Simulation summary

Within PBEsol ΔSCF on r2SCAN geometries, a vacancy of Cd next to interstitial H in zinc-blende CdTe (space group F-43m) (charge +1, atom: Te with 1 H at 1.67 Å and 3 Cd at 2.90 to 2.92 Å, 1.7 Å from the defect) (remark: such values missed their lab check, which had only other elements) is found to have a core-level Te 3d binding-energy shift (relative to the perfect crystal) of 0.98 eV.

Within PBEsol ΔSCF on r2SCAN geometries, a complex of selenium on a lattice site and tellurium on a lattice site in elemental silicon (Si) (charge 0, atom: Te with 3 Si at 2.57 Å and 1 Se at 3.26 Å, part of the defect) (remark: such values missed their lab check, which had only other elements; one k-point can split like atoms by about 0.3 eV; less sure, as charge may have moved towards the hole) is found to have a core-level Te 3d binding-energy shift (relative to Te on Si's site at charge +2) of -1.48 eV.

A complex of tellurium at the arsenic position and an aluminum vacancy in aluminium arsenide (AlAs) (charge -2, atom: Te with 3 Al at 2.63 Å, part of the defect) was studied in HSE06 ΔSCF on r2SCAN geometries (remark: such values missed their lab check, which had only other elements; one k-point can split like atoms by about 0.3 eV), where its core-level Te 3d binding-energy shift (relative to Te on As's site at charge +1) equals -1.56 eV.

Te on As's site next to Zn on Ga's site in zinc-blende GaAs (space group F-43m) (charge 0, atom: Te with 3 Ga at 2.65 Å and 1 Zn at 2.68 Å, part of the defect) was studied in HSE06 ΔSCF on r2SCAN geometries (remark: such values missed their lab check, which had only other elements; one k-point can split like atoms by about 0.3 eV), where its core-level Te 3d binding-energy shift (relative to Te on As's site at charge +1) equals -0.45 eV.